{"formula": "bare W(110)", "case": "ordered monolayer of the phosphonic acid C7H9O3P (R-PO(OH)2 → RPO3H* + ½ H2, R = benzyl)", "xc": "r2SCAN+rVV10 on rev-vdW-DF2 geometries", "remark": "this kind of calculation missed its lab check", "energetically most favorable coverage on a per-molecule basis (out of 3.54, 4.04 and 4.72) [molecules/nm²]": 4.04}
{"formula": "near-interface O vacancy in the Al-doped HfO2/SiO2/Si(001) gate stack", "case": "2.3 Å into the amorphous SiO2 from interface 2, the first interface of SiO2 with HfO2, total charge 0, reaction: Si-Si + H2 → Si-H + H-Si", "xc": "r2SCAN+rVV10", "remark": "one path at one site in one model; not checked against measurements", "energy of the initial state with respect to the neutral site plus free H2 [eV]": -0.01, "energy at the top of the minimum-energy path relative to the unreacted neutral site and isolated H2 [eV]": 1.80, "energy change from the isolated neutral site and gaseous H2 to the final state [eV]": -0.93}